[r2SCAN+rVV10] amorphous SiO2 with 4.1 OH per nm², tricarbonyl(trimethylenemethane)ruthenium adsorbed on a full inhibitor layer of methanesulfonic acid (bound by MeSO3H + OH* → CH3SO3* + H2O; 3.4 per nm²), 1.45 nm² cell (remark: not checked against measurements; one patch of a glass that a learned potential made; the slab has a lower form): E_ads of the molecule (negative = bound) = -0.67 eV